PtNO$_{2}$F$_{6}$ (Cmmm), pressurized to 1 GPa by rVV10 -> frequency of the lowest Γ-point optical mode (negative values denote imaginary frequencies) -31.22 1/cm
CaMgMoO6Sr (F-43m, No. 216) by HSE -> frequency of the lowest Γ-point optical mode (negative values denote imaginary frequencies) -177.3 1/cm
intermetallic Y$_{2}$In (P6$_{3}$/mmc), uniaxial strain ∥ [1-100]: -1.2% by r²SCAN -> frequency of the lowest Γ-point optical mode (negative values denote imaginary frequencies) 67.67 1/cm
intermetallic AuZn$_{5}$ (P-62m), -1.5% (0001) biaxial strain, out-of-plane dimension fixed by GGA-PBEsol -> frequency of the lowest Γ-point optical mode (negative values denote imaginary frequencies) 89.61 1/cm
intermetallic Ta$_{2}$CrCo (Fm-3m) by MACE-MPA-0 (machine-learned potential) -> frequency of the lowest Γ-point optical mode (negative values denote imaginary frequencies) 156.7 1/cm
intermetallic VRuCo$_{2}$ (P4/mmm) by DFT-LDA -> frequency of the lowest Γ-point optical mode (negative values denote imaginary frequencies) 176.8 1/cm
BaScGeF (P4/nmm) by GGA-PBEsol -> frequency of the lowest Γ-point optical mode (negative values denote imaginary frequencies) 54.53 1/cm
ordered Sn$_{0.6}$Si$_{0.4}$ (Imm2) by r²SCAN -> frequency of the lowest Γ-point optical mode (negative values denote imaginary frequencies) 39.66 1/cm
Na$_{2}$SrSnCl$_{6}$ (sodium strontium tin chloride) (R3) by B3LYP+SOC -> frequency of the lowest Γ-point optical mode (negative values denote imaginary frequencies) 69.71 1/cm
W$_{3}$Zn$_{2}$CdGe$_{6}$ (tungsten zinc cadmium germanide) (Fmmm) by r²SCAN -> frequency of the lowest Γ-point optical mode (negative values denote imaginary frequencies) -115.0 1/cm
In$_{3}$P$_{2}$ (indium phosphide) (R-3m) by PET-OMAD-S (machine-learned potential) -> frequency of the lowest Γ-point optical mode (negative values denote imaginary frequencies) 59.17 1/cm
Ba$_{4}$PI$_{4}$Br (C2/m), (100) biaxial strain, ε = -0.8% by r²SCAN -> frequency of the lowest Γ-point optical mode (negative values denote imaginary frequencies) 18.54 1/cm, average ε$_{∞}$ 3.814, orientationally averaged refractive index in the long-wavelength limit 1.953